Simulation summary

With BLYP, we obtain for AgIn8 [I4/mmm] (P = 2 GPa) a calculated band gap of 0.0 eV.
With GGA-PBEsol, we obtain for ferroelectric LiTaO3 (shear strain of +1.12% between the [0001] and [11-20] directions) (remark: doubtful) a hole mass (harmonic mean over directions) of 2.261 m_e.